Formula; Space group; Method; Volume [Å³ per atom]
LaMo2Si2C; P4/mmm, no. 123; MACE-MPA-0 (machine-learned potential); 16.7